Calculations on IrRh4Zr in P4/mmm with a learned potential, Reuss's bound at 300 K, on a structure that the potential relaxed and DFT didn't yield a Reuss bulk modulus at 300 K from a machine-learning interatomic potential of 247.8 GPa. Calculations on InRuO4 in Pbcn with r2SCAN yield an atomic volume of 11.6 Å³ per atom. Calculations on Ni12Bi8O37 in P23 (double counting: following, bands: pbesol, kelvin: 600) with PBEsol+DMFT at 600 K yield a magnetic-ion character at the poorer band edge in DMFT, set to 0 if gapless or if a wide band determines the gap of 0.00 %. With r2SCAN, we obtain for VFeCuO5 in Pnnm an atomic volume of 13.5 Å³ per atom. Calculations on Sc2PdBaO6 in P6_3/mcm with r2SCAN yield a density ρ of 4.48 g cm⁻³, an energy above the lowest-energy combination of other phases of 53 meV per atom and a cohesive energy of 5.83 eV atom⁻¹. With r2SCAN, we obtain for ScAlO3 in R3c a density ρ of 4.08 g cm⁻³, an energy above the lowest-energy combination of other phases of 55 meV per atom and a cohesive energy of 6.76 eV atom⁻¹. In the lab, ScAlO3 (perovskite, Pnma) shows a density of 4.28 g/cm³. With PET-OMat, harmonic, on a structure that the potential relaxed and DFT didn't, we obtain for La6NbNi in Pmmn a frequency of the softest zone-centre optic mode with a machine-learning interatomic potential (negative when imaginary) of 3 1/cm, a highest Γ-point phonon frequency without LO-TO splitting (machine-learning potential) of 258 1/cm, a minimum phonon frequency over cell-doubling q-points with a machine-learned interatomic potential (negative values denote imaginary frequencies) of -74 1/cm, an imaginary soft-mode frequency from an ML potential (most negative value, 0 if none) of -74 1/cm and a phonon ω_max (MLIP) of 258 1/cm. Calculations on Bi4Sn2GaAg in I-42m with r²SCAN+rVV10 yield a calculated electronic band gap of 0.00 eV.